| Formula | Symmetry | Functional | Bulk elastic modulus [GPa] |
|---|---|---|---|
| SrCuGe<sub>3</sub> (strontium copper germanide) | I4mm, no. 107 | DFT (r2SCAN) | 72 |
| Ti3Ta2C4 | C2/m | DFT (PBEsol) | 239 |